According to RPBE, substitutional B on a Si site at the C54 TiSi₂(001)/N-terminated wurtzite AlN(0001̄) coincidence interface (area per solute 0.79 nm², commensurate at 4:9 surface cells, twist angle of 0.1°, in-plane strains of 2.5% and 1.9% in AlN, lattice axes labelled a < b < c) (remark: not checked against measurements; an idealized interface, with no sites tried inside the AlN; a lower, rearranged form isn't counted; the solute relaxes over 1 Å off that site) has a minimum segregation energy over all sites, relative to a substitutional site in bulk TiSi₂ (negative if bound) of -1.05 eV.

At the RPBE level, Cl in place of Si at the coincidence-lattice heterointerface of C54 TiSi₂(001) and body-centred cubic Ta(110) (area per solute atom 1.18 nm², surface unit cell ratio 6:15, rotation angle 10.7°, Ta strain 1.6% and 0.2%, axis convention a < b < c) (remark: not checked against measurements; an idealized interface, with no sites tried inside the Ta) shows a minimum segregation energy over all sites, relative to a substitutional site in bulk TiSi₂ (negative if bound) of -0.97 eV.

According to DFT-r2SCAN, Ti-site Mn at the (113) twin boundary in the C54 phase of TiSi₂ (substituting on the most compressed Ti site, one solute atom per 0.72 nm², with a the shortest axis and c the longest) (remark: not checked against measurements) has an energy change on moving the solute from a substitutional site in bulk TiSi₂ to the segregation site of 0.05 eV.

At the DFT-r2SCAN level, P substituting for Si at the coincidence interface of C54 TiSi₂(001) with Ti-terminated TiN(111) (substituting on the most compressed Si site, one solute atom per 1.38 nm², matched at 7:19 surface cells, rotated by 4.2°, TiN strained by -3.1% and -3.6%, with a the shortest axis and c the longest) (remark: not checked against measurements; an idealized interface, with no sites tried inside the TiN; may not be fully relaxed; the host has moments that may be an artifact; the interface was relaxed in a higher electronic state) shows an energy change on moving the solute from a substitutional site in bulk TiSi₂ to the segregation site of -0.06 eV.

According to DFT-r2SCAN, Mn substituting for Ti at the coincidence interface of C54 TiSi2(001) with Ta-terminated WC-type TaN(0001) (one solute atom per 1.38 nm², matched at 7:19 surface cells, rotated by 4.2°, TaN strained by -1.2% and -1.8%, with a the shortest axis and c the longest) (remark: not checked against measurements; an idealized interface, with no sites tried inside the TaN; the host has moments that may be an artifact) has a minimum segregation energy over all sites, relative to a substitutional site in bulk TiSi₂ (negative if bound) of -0.78 eV.

At the RPBE+D4 level, substitutional P_Ti at the coincidence-site interface of C54-structure TiSi₂(001) with a graphene bilayer (0.59 nm² of interface per solute atom, supercell of 1:4 surface unit cells, rotated 0.1°, graphene strain -2.8% and -3.4%, cell setting with a shortest and c longest) (remark: not checked against measurements; an idealized interface, with no sites tried inside the graphene; the solute relaxes over 1 Å off that site) shows a minimum segregation energy over all sites, relative to a substitutional site in bulk TiSi₂ (negative if bound) of -3.57 eV.